First-principles data

Crystal; Space group; Method; Formation energy from the elements [eV atom⁻¹]
InBiO2Te; I4mm, #107; LDA; -1.15
MoCr2Eu2Si4; P21/c, #14; PBE+U; -0.20